- silicon, defect pair of the vacancy and O in an interstitial position (V_{Si}–O_{i}), μ_tot(q = +1) = 1 μB, μ_tot(q = 0) = 0 μB: hybrid DFT (HSE06) (remark: a lower electronic state was found; other motions may carry the capture; one vibration describes it poorly; from an extrapolated curve; such barriers missed their lab check, and real ones can be far lower) activation barrier for capture of an electron at charge +1, Marcus model 0.15 eV
- monoclinic hafnia [P21/c, monoclinic], S replacing O (S_{O}), 3-coordinate O site, mean O–Hf bond length 2.08 Å, spin-only moments 0 μB (charge +8) and 1 μB (charge +7): HISS (remark: it has rearranged away from the named sites; the same atoms are lower as another defect; one charge is never the lowest (negative U); an unsure charge correction; the carrier changes its orbital on the way; one vibration describes it poorly; such barriers missed their lab check, and real ones can be far lower) activation barrier for capture of an electron at charge +8, Marcus model 0.22 eV
- 4H-silicon carbide [P63mc, hexagonal], Ni replacing Si (Ni_{Si}), Si(h) site, total magnetization 1 μ_B (q = +1) and 2 μ_B (q = 0): hybrid DFT (HSE06) (remark: such barriers missed their lab check, and real ones can be far lower) Marcus barrier for hole capture in charge state 0 0.01 eV
- monoclinic zirconium dioxide [P21/c, monoclinic], Re replacing Zr (Re_{Zr}), μ_tot(q = -2) = 1 μB, μ_tot(q = -3) = 0 μB: DFT (r2SCAN) (remark: one charge is never the lowest (negative U); the spin is unsure; a lower electronic state was found; one vibration describes it poorly; the host also self-traps holes; such barriers missed their lab check, and real ones can be far lower) Marcus barrier for hole capture in charge state -3 2.43 eV
- monoclinic gallium(III) oxide, Te replacing O (Te_{O}), O site, CN = 3 (Ga), d_avg = 1.91 Å, M = 0 μB (q = +6), 1 μB (q = +5), metastable at q = +6: HISS (remark: it has rearranged away from the named sites; the same atoms are lower as another defect; one charge is never the lowest (negative U); an unsure charge correction; such barriers missed their lab check, and real ones can be far lower) activation barrier for capture of an electron at charge +6, Marcus model 0.15 eV
- α-quartz silica, Os replacing Si (Os_{Si}), μ_tot(q = +2) = 2 μB, μ_tot(q = +1) = 1 μB: DFT (r2SCAN) (remark: the spin is unsure; from an extrapolated curve; such barriers missed their lab check, and real ones can be far lower) Marcus barrier for hole capture in charge state +1 0.19 eV
- wurtzite GaN [P63mc], Be on Ga's site, net spin 1 μB at charge 0 and 0 μB at charge -1: hybrid DFT (HSE06) (remark: this level is far from its measurements; from an extrapolated curve; such barriers missed their lab check, and real ones can be far lower) activation barrier for capture of an electron at charge 0, Marcus model 0.74 eV, E_b,p (classical, CC diagram, q = -1 before capture) 0.09 eV, Marcus barrier for hole capture in charge state -1 0.09 eV
- MgO [Fm-3m], P on O's site, net spin 2 μB at charge +1 and 1 μB at charge 0: hybrid DFT (HSE06) (remark: the carrier changes its orbital on the way; such barriers missed their lab check, and real ones can be far lower) Marcus barrier for hole capture in charge state 0 0.29 eV
- cubic boron arsenide [F-43m, cubic], B vacancy (V_{B}), μ_tot(q = -1) = 2 μB, μ_tot(q = -2) = 1 μB: DD-r²SCAN (remark: the spin is unsure; such barriers missed their lab check, and real ones can be far lower) activation barrier for capture of an electron at charge -1, Marcus model 0.57 eV, Marcus barrier for hole capture in charge state -2 1.69 eV
- β-silicon nitride [P63/m, hexagonal], nitrogen–silicon divacancy (V_{N}–V_{Si}), N site, CN = 3 (Si), d_avg = 1.73 Å, M = 1 μB (q = 0), 0 μB (q = -1), metastable at q = -1: HISS (remark: such barriers missed their lab check, and real ones can be far lower) Marcus barrier for hole capture in charge state -1 0.36 eV
- alpha-aluminum oxide, Ir in an interstitial position (Ir_{i}), μ_tot(q = +1) = 0 μB, μ_tot(q = 0) = 1 μB: DD-r²SCAN (remark: one charge is never the lowest (negative U); such barriers missed their lab check, and real ones can be far lower) activation barrier for capture of an electron at charge +1, Marcus model 0.22 eV, Marcus barrier for hole capture in charge state 0 2.04 eV
- aluminum nitride, Al vacancy (V_{Al}), μ_tot(q = -1) = 2 μB, μ_tot(q = -2) = 1 μB: DD-r²SCAN (remark: such barriers missed their lab check, and real ones can be far lower) Marcus barrier for hole capture in charge state -2 1.42 eV